We ran HSE06 on the (Al_Si + Zr_Si) complex in quartz (silica) (P3₂21, No. 154) (charge 0, spin 1/2, about C1 symmetry, nucleus: Si with 4 O at 1.60 to 1.62 Å, 4.78 Å from the atom with the most spin) (remark: HSE06, which gave the structure, may spread the hole too far; the isotropic part lacks core polarization) and found that its isotropic ²⁹Si hyperfine coupling a is 0.64 MHz and its axial ²⁹Si hyperfine coupling b (A∥ = a + 2b) is -0.12 MHz.
We ran DD-PBE0 on HSE06 geometries on the (Ti_Si + Oᵢ) complex in 4H-silicon carbide (4H polytype, charge +1, spin 1/2, on the quasi-cubic site of Si, about Cs symmetry, nucleus: Si with 4 C at 1.84 to 1.88 Å, 1.84 Å from the atom with the most spin, mean of 2 alike) (remark: the isotropic part lacks core polarization) and found that its isotropic ²⁹Si hyperfine coupling a is 20.9 MHz and its axial ²⁹Si hyperfine coupling b (A∥ = a + 2b) is -0.63 MHz.
We ran DD-PBE0 on HSE06 geometries on Au on Si's site next to Sb on Si's site in diamond cubic Si (Fd-3m) (charge -1, spin 1/2, about Cs symmetry, nucleus: Si with 4 Si at 2.32 to 2.36 Å, 3.84 Å from the atom with the most spin, mean of 2 alike) (remark: the isotropic part lacks core polarization) and found that its isotropic ²⁹Si hyperfine coupling a is -18.0 MHz and its axial ²⁹Si hyperfine coupling b (A∥ = a + 2b) is -2.48 MHz.
When Ag on Si's site in beta-Si3N4 (P63/m) (charge -2, spin 1/2, about Cs symmetry, nucleus: Si with 4 N at 1.66 to 1.75 Å, 3.13 Å from the atom with the most spin) is calculated with HSE06 (remark: the isotropic part lacks core polarization), the isotropic ²⁹Si hyperfine coupling a is 13.2 MHz and the axial ²⁹Si hyperfine coupling b (A∥ = a + 2b) is -1.35 MHz.
We ran HSE06 on the point defect Sn_Hf in hafnium silicate (HfSiO₄) (I4₁/amd, No. 141) (charge -1, spin 1/2, about D2d symmetry, nucleus: Si with 4 O at 1.61 to 1.63 Å, 3.02 Å from the atom with the most spin, mean of 2 alike) (remark: this charge is never the stable one; the isotropic part lacks core polarization) and found that its isotropic ²⁹Si hyperfine coupling a is 2.95 MHz and its axial ²⁹Si hyperfine coupling b (A∥ = a + 2b) is -0.77 MHz.
We ran HSE06 on the (Si_Ga + V_Ga) complex in gallium phosphide (GaP) (charge -1, spin 1/2, about C1 symmetry, nucleus: Si with 4 P at 2.22 to 2.30 Å, part of the defect, 4.54 Å from the atom with the most spin) (remark: the isotropic part lacks core polarization) and found that its isotropic ²⁹Si hyperfine coupling a is 2.17 MHz and its axial ²⁹Si hyperfine coupling b (A∥ = a + 2b) is -0.18 MHz.
When a vanadium interstitial in zinc-blende GeSi (F4̄3m, No. 216) (an ordered alloy, charge +2, spin 3/2, about Td symmetry, nucleus: Si with 4 Ge at 2.39 to 2.40 Å, 4.62 Å from the atom with the most spin, mean of 12 alike) is calculated with PBEsol on HSE06 geometries (remark: the isotropic part lacks core polarization), the isotropic ²⁹Si hyperfine coupling a is -1.04 MHz and the axial ²⁹Si hyperfine coupling b (A∥ = a + 2b) is 0.16 MHz.
We ran r²SCAN on HSE06 geometries on the (Mg_Al + Si_Al) complex in theta-alumina (charge +1, spin 1/2, on the Al site with 4 O at a mean 1.77 Å and the Al site with 6 O at a mean 1.93 Å, about C1 symmetry, nucleus: Si with 4 O at 1.62 to 1.67 Å, part of the defect, 4.38 Å from the atom with the most spin) (remark: HSE06, which gave the structure, may spread the hole too far; the isotropic part lacks core polarization) and found that its isotropic ²⁹Si hyperfine coupling a is 0.32 MHz and its axial ²⁹Si hyperfine coupling b (A∥ = a + 2b) is -0.17 MHz.
When Al on Si's site next to F on O's site in Si2N2O (Cmc21) (charge -1, spin 1/2, about C1 symmetry, nucleus: Si with 1 O at 1.63 Å and 3 N at 1.71 to 1.73 Å, 3.1 Å from the atom with the most spin) is calculated with DD-PBE0 on HSE06 geometries (remark: this charge is never the stable one; the isotropic part lacks core polarization), the isotropic ²⁹Si hyperfine coupling a is -32.8 MHz and the axial ²⁹Si hyperfine coupling b (A∥ = a + 2b) is -2.61 MHz.